Within HSE06, yttrium–germanium co-doped tetragonal Hf₀.₅Zr₀.₅O₂ (P42/nmc), on 12.5% and 6.25% of cation sites respectively, with 3.12% of O sites vacant as compensation (fully relaxed, single Hf₁₃Zr₁₃Y₄Ge₂O₆₂ SQS) (remark: the same calculation in r2SCAN+rVV10 missed its lab check; the tetragonal cell is distorted, and is tetragonal only on average) is found to have a mean static permittivity (at fixed strain) of 32.0, a lowest principal static permittivity (at fixed strain) of 23.6, a middle principal static permittivity (at fixed strain) of 33.0 and a highest principal static permittivity (at fixed strain) of 39.3.

rutile TiO₂ with 3 Ti replaced by Hf in a supercell of 8 formula units (one quasi-random cell, stress-free, space group Imm2, the ideal rutile cell's axes a ≤ b, single domain at 0 K and fixed strain) was studied in PBEsol (remark: the same calculation in r2SCAN+rVV10 missed its lab check; the cell is polar, so this may be a frozen ferroelectric's response; undoped rutile TiO2 comes out much too soft), where its mean static permittivity equals 70.1, its static permittivity along a equals 62.4, its static permittivity along b equals 62.4 and its static permittivity along c equals 85.4.

charge-compensated Sr-doped tetragonal Hf₀.₅Zr₀.₅O₂ (P42/nmc) with Sr on 3.12% of cation sites and vacancies on 1.56% of O sites (fully relaxed, single Zr₁₆Hf₁₅SrO₆₃ SQS) was studied in r²SCAN+rVV10 (remark: this method missed its lab check; the tetragonal cell is distorted, and is tetragonal only on average; functionals disagree widely; the atoms moved further after the cell was relaxed, which leaves some stress), where its mean static permittivity (at fixed strain) equals 37.4, its lowest principal static permittivity (at fixed strain) equals 21.5, its middle principal static permittivity (at fixed strain) equals 43.8 and its highest principal static permittivity (at fixed strain) equals 46.9.

rutile-phase TiO₂ containing 2 Al in place of Ti and 1 vacant O site per 16 formula units (min-energy config. found, (100) film, +2% biaxial strain, SG P1, ideal rutile axes, monodomain, 0 K, const. strain) was studied in PBEsol (remark: the same calculation in r2SCAN+rVV10 missed its lab check; the rutile cell can't hold a distortion that may lower it; the cell is polar, so this may be a frozen ferroelectric's response; undoped rutile TiO2 comes out much too soft), where its mean static permittivity equals 87.6, its static permittivity normal to the film equals 76.7, its static permittivity along a equals 76.9, its static permittivity along b equals 95.9 and its static permittivity along c equals 90.1.

Within LDA, polar orthorhombic (Pca21) Hf0.5Zr0.5O2 ((011) film at +1% biaxial strain, one quasi-random Hf16Zr16O64 cell) (remark: not checked against measurements) is found to have a mean static permittivity (at fixed strain) of 23.6, a static permittivity normal to the film (at fixed strain) of 24.6, a mean optical permittivity of 5.33, a static permittivity along the long axis a (at fixed strain) of 20.9, a static permittivity along b (at fixed strain) of 25.8 and a static permittivity along the polar axis c (at fixed strain) of 24.1.

gadolinium- and gallium-doped Pca2_1 Hf₀.₅Zr₀.₅O₂ with the two dopants on 6.25% and 6.25% of the cation sites respectively and 3.12% of the O sites vacant for charge compensation (fully relaxed, single Hf₁₄Zr₁₄Gd₂Ga₂O₆₂ SQS) was studied in r²SCAN+rVV10, where its mean static permittivity (at fixed strain) equals 24.9, its static permittivity along the long axis a (at fixed strain) equals 19.9, its static permittivity along b (at fixed strain) equals 24.7 and its static permittivity along the polar axis c (at fixed strain) equals 30.0.

Within r²SCAN, m-HfO₂ (P21/c) with Zr on 75% of cation sites, arranged so the dopants fill neighbouring cation planes in turn, the planes normal to the polar phase's b axis (Zr₂₄Hf₈O₆₄ periodic cell, no epitaxial constraint, relaxed lattice) is found to have a mean static permittivity (at fixed strain) of 19.5, a lowest principal static permittivity (at fixed strain) of 16.0, a middle principal static permittivity (at fixed strain) of 20.3 and a highest principal static permittivity (at fixed strain) of 22.1.

a perovskite cell of 4 SrTiO₃ units with 1 of its strontium atoms replaced by barium ((001) film at +2% biaxial strain, space group Pm, pseudocubic axes a ≤ b, single domain at 0 K and fixed strain) was studied in PBEsol (remark: the same calculation in r2SCAN+rVV10 missed its lab check; functionals give different space groups; for one orientation of the dopants; the cell is polar, so this may be a frozen ferroelectric's response; omits the quantum motion that keeps real SrTiO3 non-polar), where its mean static permittivity equals 71.1, its static permittivity normal to the film equals 104, its static permittivity along a equals 53.4, its static permittivity along b equals 55.6 and its static permittivity along c equals 104.

germanium-doped Pca2_1 ZrO₂ (6.25% of cation sites) with the dopants filling neighbouring cation planes perpendicular to the polar c axis successively (Zr₃₀Ge₂O₆₄ periodic cell, no epitaxial constraint, relaxed lattice) was studied in PBEsol, where its mean static permittivity (at fixed strain) equals 28.1, its static permittivity along the long axis a (at fixed strain) equals 22.6, its static permittivity along b (at fixed strain) equals 30.4 and its static permittivity along the polar axis c (at fixed strain) equals 31.4.

P21/c monoclinic ZrO₂ with 6.25% Gd and 3.12% Si cation-site substitution and 1.56% compensating O-site vacancies (fully relaxed, single Zr₂₉Gd₂SiO₆₃ SQS) was studied in LDA, where its mean static permittivity (at fixed strain) equals 19.3, its lowest principal static permittivity (at fixed strain) equals 16.5, its middle principal static permittivity (at fixed strain) equals 19.5 and its highest principal static permittivity (at fixed strain) equals 22.1.

Within r²SCAN+rVV10, monoclinic Hf₀.₅Zr₀.₅O₂, space group P21/c, doped with lanthanum (6.25% of cation sites) and containing 1.56% compensating oxygen vacancies (in-plane lattice fixed to the polar phase's (001) plane at +1% biaxial strain, most stable orientation of this phase, one Hf₁₅Zr₁₅La₂O₆₃ special quasirandom structure) (remark: not checked against measurements) is found to have a mean static permittivity (at fixed strain) of 19.9, a static permittivity normal to the film (at fixed strain, with its long axis along the film's normal and its twofold axis in the film's plane) of 16.8, a mean optical permittivity of 4.74, a lowest principal static permittivity (at fixed strain) of 16.4, a middle principal static permittivity (at fixed strain) of 21.5 and a highest principal static permittivity (at fixed strain) of 21.9.

Within r²SCAN, monoclinic HfO₂, space group P21/c, doped with lanthanum (6.25% of cation sites) and containing 1.56% compensating oxygen vacancies (in-plane lattice fixed to the polar phase's (001) plane at -2% biaxial strain, most stable orientation of this phase, one Hf₃₀La₂O₆₃ special quasirandom structure) (remark: not checked against measurements) is found to have a mean static permittivity (at fixed strain) of 17.8, a static permittivity normal to the film (at fixed strain, with its long axis along the film's normal and its twofold axis in the film's plane) of 15.7, a mean optical permittivity of 4.58, a lowest principal static permittivity (at fixed strain) of 15.3, a middle principal static permittivity (at fixed strain) of 18.6 and a highest principal static permittivity (at fixed strain) of 19.4.

Within LDA, substoichiometric polar Pca2_1 Hf₀.₅Zr₀.₅O₂ with uncompensated oxygen vacancies occupying 1.56% of the O sublattice (film orientation (111), 0% biaxial strain, Hf₁₆Zr₁₆O₆₃ simulation cell, one quasi-random structure) (remark: not checked against measurements) is found to have a mean static permittivity (at fixed strain) of 22.8, a static permittivity normal to the film (at fixed strain) of 23.0, a mean optical permittivity of 5.56, a static permittivity along the long axis a (at fixed strain) of 20.3, a static permittivity along b (at fixed strain) of 25.0 and a static permittivity along the polar axis c (at fixed strain) of 23.1.

Within PBEsol, P21/c monoclinic Hf₀.₅Zr₀.₅O₂ with 6.25% Al and 6.25% Gd cation-site substitution and 3.12% compensating O-site vacancies (fully relaxed, single Hf₁₄Zr₁₄Al₂Gd₂O₆₂ SQS) (remark: a more distorted form of the stress-free monoclinic phase is lower) is found to have a mean static permittivity (at fixed strain) of 19.8, a lowest principal static permittivity (at fixed strain) of 16.9, a middle principal static permittivity (at fixed strain) of 19.9 and a highest principal static permittivity (at fixed strain) of 22.8.

Within r²SCAN+rVV10, monoclinic HfO₂, space group P21/c, doped with boron (6.25% of cation sites) and containing 1.56% compensating oxygen vacancies (fully relaxed, single Hf₃₀B₂O₆₃ SQS) is found to have a mean static permittivity (at fixed strain) of 16.2, a lowest principal static permittivity (at fixed strain) of 14.1, a middle principal static permittivity (at fixed strain) of 16.6 and a highest principal static permittivity (at fixed strain) of 17.8.

monoclinic (P21/c) HfO2 with Y on 6.25% of the cation sites and compensating vacancies on 1.56% of the O sites (clamped to the polar phase's (001) plane at +3% biaxial strain, in its own lowest orientation, one quasi-random Hf30Y2O63 cell) was studied in r²SCAN+rVV10 (remark: not checked against measurements), where its mean static permittivity (at fixed strain) equals 17.6, its static permittivity normal to the film (at fixed strain, with its long axis in the film's plane and its twofold axis in the film's plane) equals 19.2, its mean optical permittivity equals 4.50, its lowest principal static permittivity (at fixed strain) equals 15.1, its middle principal static permittivity (at fixed strain) equals 18.3 and its highest principal static permittivity (at fixed strain) equals 19.4.

a (110)-oriented TiO₂/ZrO₂ superlattice in the rutile structure (3 and 1 cation planes in turn, stress-free, space group P1, the ideal rutile cell's axes a ≤ b, single domain at 0 K and fixed strain) was studied in LDA (remark: the same calculation in r2SCAN+rVV10 missed its lab check; the rutile cell can't hold a distortion that may lower it; functionals give different space groups; the cell is polar, so this may be a frozen ferroelectric's response; undoped rutile TiO2 comes out much too soft), where its mean static permittivity equals 157, its static permittivity normal to the layers equals 124, its static permittivity along a equals 103, its static permittivity along b equals 101 and its static permittivity along c equals 268.

Within r²SCAN, polar Pca2₁ Hf₀.₅Zr₀.₅O₂ containing Lu on 18.8% of cation sites together with compensating O-site vacancies on 4.69% of O sites (fully relaxed, single Hf₁₃Zr₁₃Lu₆O₆₁ SQS) (remark: the polar phase is strongly distorted) is found to have a mean static permittivity (at fixed strain) of 24.3, a static permittivity along the long axis a (at fixed strain) of 21.3, a static permittivity along b (at fixed strain) of 24.7 and a static permittivity along the polar axis c (at fixed strain) of 26.9.

polar Pca2₁ HfO₂ containing Be on 3.12% of cation sites together with compensating O-site vacancies on 1.56% of O sites (fully relaxed, single Hf₃₁BeO₆₃ SQS) was studied in r²SCAN+rVV10, where its mean static permittivity (at fixed strain) equals 20.9, its static permittivity along the long axis a (at fixed strain) equals 18.4, its static permittivity along b (at fixed strain) equals 22.6 and its static permittivity along the polar axis c (at fixed strain) equals 21.7.

Within PBEsol, ZrO₂ with the monoclinic P21/c structure and dual cation substitution by Sc (3.12%) and Nb (3.12%) (fully relaxed, single Zr₃₀ScNbO₆₄ SQS) is found to have a mean static permittivity (at fixed strain) of 21.0, a lowest principal static permittivity (at fixed strain) of 17.1, a middle principal static permittivity (at fixed strain) of 21.9 and a highest principal static permittivity (at fixed strain) of 24.0.

Within r²SCAN+rVV10, tetragonal (P42/nmc) ZrO₂ doped with Si on 6.25% of the cation sites, plus uncompensated vacancies on 1.56% of the O sites (fully relaxed, single Zr₃₀Si₂O₆₃ SQS) (remark: this method missed its lab check) is found to have a mean static permittivity (at fixed strain) of 39.9, a lowest principal static permittivity (at fixed strain) of 22.1, a middle principal static permittivity (at fixed strain) of 43.8 and a highest principal static permittivity (at fixed strain) of 54.0.

perovskite SrTiO3 with 2 Hf for Ti in 8 formula units (one quasi-random cell, stress-free, space group Cc, pseudocubic axes a ≤ b ≤ c, single domain at 0 K and fixed strain) was studied in PBEsol (remark: the same calculation in r2SCAN+rVV10 missed its lab check; a very soft mode makes the permittivity uncertain along one axis; functionals give different space groups; the cell is polar, so this may be a frozen ferroelectric's response; omits the quantum motion that keeps real SrTiO3 non-polar), where its mean static permittivity equals 148, its static permittivity along a equals 196, its static permittivity along b equals 196 and its static permittivity along c equals 49.8.

baddeleyite-type (P21/c) Hf₀.₅Zr₀.₅O₂ with 12.5% Nb substitution and 3.12% charge-compensating vacancies, both as a share of cation sites (fully relaxed, single Zr₁₄Hf₁₃Nb₄O₆₄ SQS) was studied in r²SCAN, where its mean static permittivity (at fixed strain) equals 20.2, its lowest principal static permittivity (at fixed strain) equals 16.6, its middle principal static permittivity (at fixed strain) equals 21.1 and its highest principal static permittivity (at fixed strain) equals 22.8.

polar Pca21 ZrO₂ containing 12.5 Y atoms per 100 cation sites and 3.12 compensating vacancies per 100 O sites (dopants successively filling adjacent cation sheets normal to [001]) (Zr₂₈Y₄O₆₂ periodic cell, no epitaxial constraint, relaxed lattice) was studied in r²SCAN+rVV10 (remark: the polar phase is strongly distorted; linear only in small fields), where its mean static permittivity (at fixed strain) equals 33.0, its static permittivity along the long axis a (at fixed strain) equals 22.4, its static permittivity along b (at fixed strain) equals 29.2 and its static permittivity along the polar axis c (at fixed strain) equals 47.4.